Simulation summary

| compound | symmetry | case | method | remark | result |
|---|---|---|---|---|---|
| the gas-phase reaction SiMe(NMe2)3 + HF → SiMeF(NMe2)2 + HNMe2 | - | - | transition-state theory on PBE0-D3(BJ) | not checked against measurements; the barrier from the reactants' complex may be much higher | log10 of the pseudo-first-order rate constant in s⁻¹ at 100 Pa of co-reactant and 200 °C -0.6; log10 of the pseudo-first-order rate constant in s⁻¹ at 100 Pa of co-reactant and 300 °C -0.1; log10 of the pseudo-first-order rate constant in s⁻¹ at 100 Pa of co-reactant and 400 °C 0.2 |
| molybdenum disilicide | I4/mmm, #139 | isolated 0.39 nm thick (001) slab, atomic layers: 3, termination: Si on Mo (both faces), unrelaxed first interlayer spacing: 1.29 Å, temperature: 300 K, current direction: [110] | PBEsol + non-self-consistent spin-orbit coupling on rescaled r2SCAN geometries | not checked against measurements; the relaxation wasn't fully converged; functionals differ widely on its moments; run without spin, though it may be magnetic | Sharvin conductance per unit width with E<sub>F</sub> shifted by -0.2 eV 6.55 G₀/nm; Sharvin conductance per unit width with E<sub>F</sub> shifted by -0.1 eV 6.44 G₀/nm; Sharvin conductance per unit width with E<sub>F</sub> shifted by +0.1 eV 7.20 G₀/nm; Sharvin conductance per unit width with E<sub>F</sub> shifted by +0.2 eV 6.10 G₀/nm |
| clean Ge(100)-p(2×2) with buckled dimers | - | S atom (bonded to H and C, and to Ge of the surface) of intact adsorbed EtSH, surface coverage 0.78 nm⁻² | PBEsol ΔSCF on r2SCAN+rVV10 geometries | not checked against measurements; less sure, as electrons probably drifted into a level that the hole pulls down | shift in sulfur 2p3/2 binding energy from that of sulfur bonded to hydrogen and carbon in ethanethiol vapour -0.46 eV |
| gas-phase dissociation AlH3(NEtMe2)⁺ → AlH2(NEtMe2) + H⁺ | - | - | ωB97M-V//ωB97X-D3(BJ) | not checked against measurements | fragmentation energy at 0 K 8.84 eV |
| interstitial O in amorphous In2O3 | - | at a site where it rests at charge 0 as a peroxide ion, with O bonded to In at 2.12 Å, In at 2.20 Å, and O bonded to In at 2.17 Å, In at 2.21 Å | HSE06 | a learned potential made the glass; not checked against measurements, and a related check on crystals missed; a single hole may be bound too weakly; one site in one model | E<sub>c</sub> − ε(−/0) -0.18 eV; E<sub>c</sub> − ε(2−/−) 0.64 eV; ε(−/0) − E<sub>v</sub> 2.22 eV; ε(2−/−) − E<sub>v</sub> 1.40 eV |
| bare Ru(0001) | - | reaction HfCp(NMe2)3 → Hf(C5H5)(NMe2)2* + NMe2* (HfCp(NMe2)3 = (cyclopentadienyl)tris(dimethylamido)hafnium) at a full inhibitor layer of C6H6 (bound by C6H6 → C6H6*; 2.5 per nm²), 1.57 nm² cell | r2SCAN+rVV10 | includes a rearrangement of the surface; the inhibitors move aside, over an unknown barrier | Bader net atomic charge of the reacting Ru at the saddle point 0.21 e; Bader net atomic charge of the reacting Hf at the saddle point 2.27 e; Bader net atomic charge of the reacting N at the saddle point -1.11 e |
| interstitial oxygen close to the interface between Al<sub>2</sub>O<sub>3</sub> and GaN(0001) | - | 3.1 Å into the amorphous Al2O3 from interface 1, the Ga face, (0001), of GaN against Al2O3, bonded to 2 Al + 1 O at charge 0, bonded to 3 Al at charge -2 | TASK | one site in one model; shallow levels aren't counted | stable charge state at the VBM of GaN 0.00 e; thermodynamically stable charge state at E<sub>F</sub> = E<sub>CBM</sub> in GaN -2 e |
| 4H-silicon carbide | - | B-B pair (BSi–BSi), charge-state-specific ground-state geometry | HSE06 | not checked against measurements | relaxation volume (charge state -1, electron reservoir at the VBM) -10.2 Å3; Ω<sub>rel</sub> for q = -1 with E<sub>F</sub> at the conduction-band minimum -10.6 Å3; dE_f/dε_∥ ((001) biaxial strain, tension positive, charge state -1, E<sub>F</sub> = E<sub>VBM</sub>) 282 meV/%; dE_f/dε for uniaxial stress ∥ [100] (ε > 0 in tension, q = -1, E<sub>F</sub> = E<sub>VBM</sub>, min. over orientations) 85 meV/%; maximum strain derivative of the defect formation energy over orientations, uniaxial tension along [100], charge state -1, Fermi level at the VBM 150 meV/% |
| O vacancy near the interface of a SiO<sub>2</sub> layer on top of Si<sub>3</sub>N<sub>4</sub> | - | layer: amorphous SiO<sub>2</sub>, distance from interface 1: 0.4 Å, bonded atoms: 2 Si | HSE06 | one site in one model; the carrier is trapped on other atoms nearby | total spin magnetisation in charge state -2 0.00 μB; R<sub>min</sub>(Si-Si) across the vacancy (charge -2) 2.36 Å |
| gas-phase reaction HfCp2Cl2 + SiH(NH2)3 → HfHCp2Cl + SiCl(NH2)3 | - | second reactant: a molecular model of a hydride on nitride; surface modeled: silicon nitride | ωB97X-D3(BJ) | - | reaction entropy ΔS<sub>r</sub> (298 K, 1 bar) 9.6 J/(mol K); ZPE correction to ΔH<sub>rxn</sub> -3.2 kJ mol⁻¹ |
| a-Si<sub>3</sub>N<sub>4</sub> with 4.3 NH<sub>2</sub>/nm² and 4.3 NH/nm² | - | reaction N-H* + HfCl4 → N-HfCl3* + HCl at a full inhibitor layer of butanal (bound by butanal → C4H8O*; 0.9 per nm²), 1.16 nm² supercell, gas pressure 10 Pa | transition-state theory on r2SCAN+rVV10 | not checked against measurements; from a constrained structure, not a true saddle; its edge-sharing tetrahedra may be unusually reactive; one patch of a glass that a learned potential made; the slab has a lower form; with estimated vibrations | activation energy for reaction out of the adsorbed state from the Arrhenius equation at 250 °C 0.69 eV; base-10 logarithm of the Arrhenius A factor for reaction from the adsorbed precursor state in s⁻¹ at 250 °C 13.1; log10 of the surface reaction rate constant relative to the adsorbed state, k in s⁻¹, T = 250 °C 6.5; log10 of the back-reaction rate constant in s⁻¹ at 250 °C 12.5; log10 of the reaction probability at 250 °C 0.0 |
| hydroxylated m-ZrO<sub>2</sub>(001), OH_br density = 7.5 nm⁻² (br = bridging) | - | reaction O-Hf(NMe2)3* + H2O → O-Hf(NMe2)2(OH)* + HNMe2 (co-reactant's ligand exchange; following O-H* + Hf(NMe2)4 → O-Hf(NMe2)3* + HNMe2; the grafted Hf is bonded to two O and one OH of the surface), surface cell area 1.07 nm² | RPBE//r2SCAN+rVV10 | r2SCAN+rVV10 missed its lab check on barriers | transition-state energy relative to an intermediate 0.34 eV; TS energy vs. separated reactants -0.11 eV; barrier for the back reaction out of an intermediate 0.64 eV; maximum uphill energy along the full pathway through desorption, from any state to any later one 0.34 eV |
| alpha-quartz silica | P3<sub>2</sub>21, #154 | C-C pair (CO–CSi), charge 0, C1 symmetry, local vibrational mode: the 2nd highest of 3 | HSE06 at r2SCAN's lattice | its lab check passed, but had no case like this | harmonic vibrational wavenumber 1381 cm^-1 |
| clean a-InGaZnO<sub>4</sub> slab | - | surface O atom (bonded to Ga, and to B of the adsorbate; 0.5 Å above the adsorbate-free surface's top heavy atom) beside reacted BCl3 (split into BCl2 (on O and Zn) and Cl (on Ga)), surface coverage 0.86 nm⁻² | r2SCAN on r2SCAN+rVV10 geometries | one small patch, and a learned potential made the glass; other products may be lower | ground-state QTAIM charge of O -1.45 e; QTAIM charge of O in the presence of the core hole, including the hole's charge -0.84 e |
| wurtzite beryllium oxide | - | Ga-for-Be substitution (GaBe), +1 charge state, excluding phonon scattering by free carriers, isotropic average | r2SCAN + T-matrix and Boltzmann transport | this method missed its lab check on dopants that give free carriers; the defect's scattering is probably a little low | concentration of defects at which the phonon thermal conductivity at 300 K falls by 10% 7.4e+18 per cm³; concentration of defects at which the phonon thermal conductivity at 300 K falls by 50% 9.4e+19 per cm³ |
| clean Si(100)-p(2×2) with buckled dimers | - | O atom (bonded to C; one of 2 alike) of intact adsorbed CoCp(CO)2, surface coverage 0.85 nm⁻² | PBEsol ΔSCF on r2SCAN+rVV10 geometries | not checked against measurements; partly dissociated, with a bond stretched by over 18%; less sure, as electrons probably drifted into a level that the hole pulls down | core-level O 1s binding-energy shift (relative to O bonded to C in gaseous CoCp(CO)2) -0.63 eV |
| gaseous Ga(NMe2) | - | name: (dimethylamido)gallium | binary-encounter-Bethe (BEB) theory on Hartree-Fock orbitals with an ωB97M-V threshold | not checked against measurements | total electron ionization cross section at 50 eV 10.9 Å²; total electron ionization cross section at 70 eV 11.4 Å²; total electron ionization cross section at 100 eV 11.0 Å²; total electron ionization cross section at 200 eV 8.79 Å²; total electron ionization cross section at 500 eV 5.32 Å²; total electron ionization cross section at 1000 eV 3.31 Å² |
| protolytic elimination of CH<sub>4</sub> from SiCl(CH<sub>3</sub>)<sub>3</sub> + HCOOH to form SiCl(CH<sub>3</sub>)<sub>2</sub>(OCHO) in the gas phase | - | - | transition-state theory with Eckart tunneling on r2SCAN-D4//ωB97X-D3(BJ) | the same calculation in ωB97M-V missed its lab check on rates | log10(k<sub>∞</sub>/cm³ molecule⁻¹ s⁻¹) at 100 °C -34.0; log10(k<sub>∞</sub>/cm³ molecule⁻¹ s⁻¹) at 200 °C -30.1; log10(k<sub>∞</sub>/cm³ molecule⁻¹ s⁻¹) at 300 °C -27.5; log10(k<sub>∞</sub>/cm³ molecule⁻¹ s⁻¹) at 400 °C -25.6 |
| wz-GaN:Mg,Nb with 4.17% Mg and 2.08% Nb as percentages of all cation sites | - | unstressed, disorder represented by a single Ga<sub>45</sub>Mg<sub>2</sub>NbN<sub>48</sub> quasirandom cell | HSE06 | not checked against measurements | kt² 1.9 % |
| fluorinated α-Al2O3(0001), with 15.3 bridging F per nm² | - | recoil ejection of O from the surface, 23.24 eV O recoil perpendicular to and away from the surface, site 2.07 Å below the outermost atom, 4 O–Al surface bonds, cell area 1.37 nm², 0 K, one run | r2SCAN molecular dynamics | - | potential energy gained by the system at time 58.33 fs 18.05 eV; potential energy gained by the system at time 73.47 fs 18.75 eV; potential energy gained by the system at time 91.91 fs 18.47 eV; potential energy gained by the system at time 106.66 fs 18.62 eV |
| polar orthorhombic (space group No. 29) Hf<sub>0.5</sub>Zr<sub>0.5</sub>O<sub>2</sub> co-substituted with Gd (12.5% of cation sites) and Ce (6.25% of cation sites) plus compensating O-site vacancies (3.12% of O sites) | - | unstressed, disorder represented by a single Hf<sub>13</sub>Zr<sub>13</sub>Gd<sub>4</sub>Ce<sub>2</sub>O<sub>62</sub> quasirandom cell | r2SCAN | not checked against measurements; the polar phase is strongly distorted; a more distorted form of the stress-free polar phase is lower | bulk modulus (Voigt–Reuss–Hill average) 204 GPa; shear modulus (Voigt–Reuss–Hill average) 79 GPa |
| an O vacancy in amorphous In-Zn oxide (In:Zn = 5:1) | - | 174-atom sample no. 5 | r2SCAN + transition-state theory | a learned potential made the glass; not checked against measurements; corrected for the glass's own relaxation | Arrhenius activation energy of the defect diffusivity (q = +2, 100–400 °C) 1.00 eV; log10 of the pre-exponential factor of the diffusion coefficient in cm²/s, q = +2, from 100 to 400 °C -2.1 |
| Ti(NH3)I4* dissociation into TiI4* and NH3* on the N/Ti-terminated TiN(100) surface | - | - | RPBE//rev-vdW-DF2 | this method puts whole depositions too far uphill; an adsorbed state has a lower form, perhaps behind a barrier | ΔE<sub>r</sub> (each adsorbed species calculated separately) 1.10 eV |
| GaAl<sub>7</sub>N<sub>8</sub> | Cm, #8 | W-for-Al substitution (WAl), ordered compound, not a random alloy, Wyckoff site 4b, 4 × N at d<sub>avg</sub> = 1.89 Å | HSE06 | spin-orbit coupling matters here, and is left out; less sure for a partly filled d or f shell; a charge may not be stable; the host's gap may be too narrow | ε(−/0) − E<sub>v</sub> 4.85 eV; E<sub>c</sub> − ε(−/0) 0.38 eV; ε(2−/−) − E<sub>v</sub> 4.94 eV; E<sub>c</sub> − ε(2−/−) 0.29 eV |
| amorphous oxide with a metal composition of In:Ga:Zn = 2:1:2 | - | Zn atom (bonded to 4 O; to 5 O without the defect; 2.94 Å from the defect) at interstitial H (charge -1; as H on metal; nearest metals Ga at 1.6 Å, Ga at 2.1 Å, Zn at 2.9 Å, Ga at 3.2 Å and Ga at 3.2 Å) | LAK on r2SCAN geometries | such values missed their lab check; a learned potential made the glass; usually not the lowest form at this charge | QCC C_Q for Zn-67 14.5 MHz |
| gaseous TaS2 | - | name: tantalum disulfide | ωB97X-D3(BJ) | - | harmonic wave number ν̃ of vibration 1 of 3 in order of increasing energy 169 cm^-1; harmonic wave number ν̃ of vibration 2 of 3 in order of increasing energy 558 cm^-1; harmonic wave number ν̃ of vibration 3 of 3 in order of increasing energy 575 cm^-1 |
| gas-phase reaction Y(OMe)3 → Y(OMe)2 + OMe | - | - | ωB97M-V//PBE0-D3(BJ) | not checked against measurements | bond-breaking enthalpy at 298 K 460.0 kJ mol⁻¹; ΔG<sub>rxn</sub> at 298 K and 1 bar 418 kJ mol⁻¹; ΔG<sub>rxn</sub> at 500 K and 1 bar 387 kJ mol⁻¹; ΔG<sub>rxn</sub> at 700 K and 1 bar 356 kJ mol⁻¹ |
| amorphous In-Zn oxide (In:Zn = 1:3) | - | O atom (bonded to 4 Zn; 3.92 Å from the defect) at interstitial H (charge -1; as a hydroxyl; nearest metals Zn at 2.2 Å, Zn at 2.3 Å, Zn at 2.4 Å, Zn at 2.6 Å and In at 2.8 Å) | LAK on r2SCAN geometries | such values missed their lab check; a learned potential made the glass; it may ionize in a larger cell; metals trap two of the electrons, and in HSE06 such forms are almost never as stable as charge +1 | ¹⁷O QCC (C_Q) -2.07 MHz |
| HfO2 | Pca21 | F on O's site, charge 0, spin 1/2, on the O site with 3 Hf at a mean 2.10 Å, about C1 symmetry | PBEsol on HSE06 geometries | this charge is never the stable one; the electron may be partly the host's own | net spin magnetization summed over all F sites 0.01 electrons; net spin magnetization summed over all Hf sites 0.64 electrons; net spin magnetization summed over all O sites 0.35 electrons |
| elementary step HF* + O* ⟶ OH* + F* on O-precovered Mo(110) at 6.2 O per nm² | - | 1.12 nm² surface supercell | RPBE//rev-vdW-DF2 | - | activation barrier with respect to the separately adsorbed reactants 0.08 eV; reverse barrier referenced to the products adsorbed separately 0.63 eV; ΔΔE_TS (covered − clean, each vs. gas phase) 0.41 eV |
| Al(C2H5)2(EtCp) adsorbed on Al/Co-terminated CoAl(110) | - | - | optB88-vdW//rev-vdW-DF2 | the same calculation in rev-vdW-DF2 missed its lab check | adsorption energy, with more negative values meaning stronger binding -2.82 eV; formation energy with Al(s), CH<sub>4</sub>(g) and H<sub>2</sub>(g) as reference states 6.67 eV |
| gaseous Al(acac)3 | - | name: tris(acetylacetonato)aluminium | ωB97M-V//ωB97X-D3(BJ) | - | C 2p contribution to the orbital from which the electron is removed in vertical ionisation 60 %; O 2p contribution to the orbital from which the electron is removed in vertical ionisation 35 %; rms radius of the orbital vacated by ionization without geometry relaxation 1.7 Å |